Calculated properties

DFT-r2SCAN predicts that Zn2Gd2O5 (space group No. 33) has a maximum atomic magnetic moment μ_max of 6.84 μB, a saturation magnetization of 0.00 T and a ferromagnetic stabilization energy relative to the lowest competing magnetic order of -3 meV per magnetic atom. r²SCAN+U predicts that NiCrO4 (nickel(II) chromate) (space group No. 63) has a crystal density of 4.19 g/cm3 and a signed distance to the hull of all other phases (positive above) of -105 meV atom⁻¹. r²SCAN+rVV10 gives SnGa4Sb2Te (space group No. 121) a shear modulus of 31 GPa and a modulus of elasticity in tension of 76 GPa. r²SCAN+rVV10 predicts that Au2Se (space group No. 129) has a compression modulus of 35 GPa. r²SCAN+rVV10 gives Sn2PO4F (space group No. 2) a mean atomic volume of 15.9 Å3/atom. r²SCAN+U gives InCoLaO5 (space group No. 15) a total magnetic moment per atom of 0.00 μB/atom. r²SCAN+rVV10 gives Bi6MnMg10Te2 (space group No. 156) a net moment per magnetic atom from an unconstrained noncollinear calculation of 0.00 μB. r²SCAN+rVV10 gives AlRu3Sb4 (space group No. 10) a formation energy of -0.37 eV/atom.